First-principles data

compound  symmetry  theory  result
tetragonal YTiTa2O8  I-4  DFT-HSE06  calculated band gap 3.0 eV
tetragonal Sc2Bi2TeSe  P4mm  DFT-PBEsol  volume 25 Å³/atom